Q: What does r2SCAN+U+rVV10 give for Cu(NO3)2 [R-3]?
A: The density is 2.64 g/cm3 and the energy relative to competing phases is 14 meV per atom.

Q: What does r2SCAN give for B8Ba24FO24P7 [Cm, no. 8]?
A: The density is 4.61 g/cm3, the energy relative to competing phases is 21 meV per atom and the cohesion energy is 5.52 eV per atom.

Task: estimate the r2SCAN+rVV10 result for ScZr2Ir3SnTe2 [Cm].
Answer: density 10.34 g/cm3, energy relative to competing phases 26 meV per atom and cohesion energy 6.22 eV per atom

Task: estimate the r2SCAN result for Be2Ni4Si2Ta3 [Immm, no. 71].
Answer: density 10.53 g/cm3, energy relative to competing phases 125 meV per atom, cohesion energy 5.86 eV per atom and density of states at the Fermi level 0.39 per eV per atom

Task: estimate the r2SCAN+rVV10 result for CdMg4Te5 [I-4, no. 82].
Answer: density 4.19 g/cm3, energy relative to competing phases 2 meV per atom and cohesion energy 3.04 eV per atom

Q: What does r2SCAN give for SrPtSiO5 [C2/c]?
A: The density is 6.57 g/cm3 and the cohesion energy is 5.50 eV per atom.

Task: estimate the r2SCAN result for filled skutterudite BaFe4Sb12.
Answer: density 7.63 g/cm3, energy relative to competing phases 49 meV per atom, cohesion energy 3.13 eV per atom and density of states at the Fermi level 0.33 per eV per atom

Task: estimate the r2SCAN result for O8SnSr6 [Fm-3m, no. 225].
Answer: density 4.93 g/cm3, energy relative to competing phases 31 meV per atom and cohesion energy 5.24 eV per atom

Task: estimate the r2SCAN result for CsS6TaTi2 [P6_3/mcm, no. 193].
Answer: density 3.76 g/cm3, energy relative to competing phases 24 meV per atom, cohesion energy 5.11 eV per atom and density of states at the Fermi level 0.45 per eV per atom

Q: What does r2SCAN+rVV10 give for NaYGaSbO6 [Pc]?
A: The density is 5.95 g/cm3, the energy relative to competing phases is 46 meV per atom and the cohesion energy is 5.27 eV per atom.

Task: estimate the PBEsol result for Hf2N4Si [Fd-3m, no. 227].
Answer: density 9.15 g/cm3, energy relative to competing phases 235 meV per atom and density of states at the Fermi level 0.19 per eV per atom

Task: estimate the r2SCAN result for RbBa3NbO6 [R-3c].
Answer: density 5.80 g/cm3, energy relative to competing phases 21 meV per atom and cohesion energy 5.58 eV per atom

In experiments on O2Ti (P42/mnm), the density is 4.17 g/cm³ (rutile) and the cohesive energy is 6.63 eV per atom (rutile).
Task: estimate the r2SCAN result for rutile O2Ti.
Answer: density 4.25 g/cm3, energy relative to competing phases 14 meV per atom and cohesion energy 6.77 eV per atom

Task: estimate the r2SCAN result for Ge5N21Ti24 [P-3m1, no. 164].
Answer: density 5.61 g/cm3, energy relative to competing phases 27 meV per atom, cohesion energy 6.34 eV per atom and density of states at the Fermi level 0.43 per eV per atom

Task: estimate the optB86b-vdW result for Ba2N [R-3m, no. 166].
Answer: density 4.74 g/cm3, energy relative to competing phases -17 meV per atom and density of states at the Fermi level 0.77 per eV per atom

Task: estimate the r2SCAN result for N3PbSr4Ta [P2_1, no. 4].
Answer: density 5.29 g/cm3, energy relative to competing phases 86 meV per atom and cohesion energy 4.64 eV per atom

Q: What does r2SCAN give for AlCrMn2 [Fm-3m, no. 225]?
A: The density is 5.42 g/cm3, the energy relative to competing phases is -2 meV per atom, the cohesion energy is 3.56 eV per atom and the density of states at the Fermi level is 0.70 per eV per atom.

Q: What does r2SCAN give for C5MoScW2Zr [Pm, no. 6]?
A: The density is 9.91 g/cm3, the energy relative to competing phases is 21 meV per atom, the cohesion energy is 7.37 eV per atom and the density of states at the Fermi level is 0.37 per eV per atom.

Task: estimate the r2SCAN result for Ag6As6GdO24RbSr4 [P-1, no. 2].
Answer: density 5.39 g/cm3, energy relative to competing phases 47 meV per atom and cohesion energy 4.50 eV per atom

In the lab, NY (Fm-3m) shows a density of 5.89 g/cm³ (X-ray density) and a cohesive energy of 1197 kJ/mol (heats of formation).
Task: estimate the r2SCAN result for zinc-blende NY.
Answer: density 4.68 g/cm3 and cohesion energy 6.12 eV per atom

Task: estimate the r2SCAN result for AcI2O2Sm [Pmma, no. 51].
Answer: density 6.58 g/cm3 and energy relative to competing phases 15 meV per atom

As measured, NaVO3 (β, metamunirite, Pnma) has a density of 2.92 g/cm³ (calculated from unit cell, X-ray).
Q: What does r2SCAN+rVV10 give for NaVO3 [P4mm]?
A: The density is 3.59 g/cm3, the energy relative to competing phases is 58 meV per atom and the cohesion energy is 5.38 eV per atom.

Task: estimate the r2SCAN+rVV10 result for N3SbZn2 [Imm2, no. 44].
Answer: density 6.38 g/cm3, energy relative to competing phases 44 meV per atom and cohesion energy 3.44 eV per atom

Q: What does r2SCAN give for V2SiO4 [Fd-3m]?
A: The density is 4.66 g/cm3, the energy relative to competing phases is -14 meV per atom and the cohesion energy is 6.23 eV per atom.

Task: estimate the r2SCAN result for Mn3Nb7O14 [Cmcm, no. 63].
Answer: density 6.04 g/cm3, energy relative to competing phases 22 meV per atom, cohesion energy 6.40 eV per atom and density of states at the Fermi level 0.13 per eV per atom

Task: estimate the r2SCAN result for Ga2N4SiZn [Pmn2_1, no. 31].
Answer: density 5.55 g/cm3, energy relative to competing phases 1 meV per atom and cohesion energy 4.68 eV per atom

Q: What does r2SCAN give for CdO6Sn2Zn [R3, no. 146]?
A: The density is 7.16 g/cm3, the energy relative to competing phases is 40 meV per atom and the cohesion energy is 4.28 eV per atom.

Task: estimate the r2SCAN result for CrLu2O6 [C2/c, no. 15].
Answer: density 7.61 g/cm3, energy relative to competing phases 13 meV per atom and cohesion energy 6.20 eV per atom

Task: estimate the r2SCAN+U result for BiO5V [C2/c, no. 15].
Answer: density 5.14 g/cm3 and energy relative to competing phases 178 meV per atom

Q: What does r2SCAN+rVV10 give for TiSn6O8 [I-4]?
A: The density is 5.24 g/cm3 and the cohesion energy is 5.00 eV per atom.

Q: What does r2SCAN give for SrAg3F6 [Cmmm]?
A: The density is 5.18 g/cm3, the energy relative to competing phases is 57 meV per atom and the cohesion energy is 3.65 eV per atom.

Task: estimate the r2SCAN result for AgSe6Ti3 [P31m, no. 157] (spin-unpolarized).
Answer: density 4.92 g/cm3, cohesion energy 4.32 eV per atom and density of states at the Fermi level 0.508 per eV per atom